Calculated properties

intermetallic ZrPd5 (#12) / DFT (r2SCAN) / interband ε2 (0.5 eV) 39 / interband ε2 (0.75 eV) 38 / interband ε2 (1 eV) 36 / interband ε2 (1.25 eV) 32 / interband ε2 (1.5 eV) 28 / interband ε2 (2 eV) 27
La2Cu4InGe3 (lanthanum copper indium germanide) (#115) / DFT (r2SCAN) / interband ε2 (3 eV) 14 / interband ε2 (5 eV) 8.0
Sr2P (strontium phosphide) (#166) / r2SCAN+rVV10 / interband ε2 (3 eV) 4.9 / interband ε2 (5 eV) 3.5
intermetallic PtAg2 (#164) / DFT (r2SCAN) / interband ε2 (0.5 eV) 40 / interband ε2 (0.75 eV) 39 / interband ε2 (1 eV) 36 / interband ε2 (1.25 eV) 17 / interband ε2 (1.5 eV) 12 / interband ε2 (2 eV) 11
intermetallic ScPd9Cu2 (#123) / DFT (r2SCAN) / interband ε2 (0.5 eV) 131 / interband ε2 (0.75 eV) 61 / interband ε2 (1 eV) 40 / interband ε2 (1.25 eV) 34 / interband ε2 (1.5 eV) 28 / interband ε2 (2 eV) 17
Ta2Ge (tantalum germanide) (#140) / DFT (r2SCAN) / interband ε2 (3 eV) 17 / interband ε2 (5 eV) 10
beta-P2W / DFT (r2SCAN) / interband ε2 (0.5 eV) 3.2 / interband ε2 (0.75 eV) 8.1 / interband ε2 (1 eV) 11 / interband ε2 (1.25 eV) 12 / interband ε2 (1.5 eV) 15 / interband ε2 (2 eV) 15
Sc2CoGaC (P4/mmm) / DFT (r2SCAN) / interband ε2 (0.5 eV) 29 / interband ε2 (0.75 eV) 20 / interband ε2 (1 eV) 28 / interband ε2 (1.25 eV) 25 / interband ε2 (1.5 eV) 23 / interband ε2 (2 eV) 19
MnFe2 (I4/mmm) / DFT (r2SCAN) / interband ε2 (0.5 eV) 83 / interband ε2 (0.75 eV) 69 / interband ε2 (1 eV) 51 / interband ε2 (1.25 eV) 45 / interband ε2 (1.5 eV) 42 / interband ε2 (2 eV) 32
La2ScPd4Sb3 (P-4m2) / DFT (r2SCAN) / interband ε2 (0.5 eV) 40 / interband ε2 (0.75 eV) 30 / interband ε2 (1 eV) 23 / interband ε2 (1.25 eV) 25 / interband ε2 (1.5 eV) 22 / interband ε2 (2 eV) 14
Sb4Te2S (R-3m) / r2SCAN+rVV10 / interband ε2 (0.5 eV) 20 / interband ε2 (0.75 eV) 21 / interband ε2 (1 eV) 17 / interband ε2 (1.25 eV) 20 / interband ε2 (1.5 eV) 23 / interband ε2 (2 eV) 36
intermetallic Zr2Ru (#123) / DFT (r2SCAN) / interband ε2 (3 eV) 18 / interband ε2 (5 eV) 11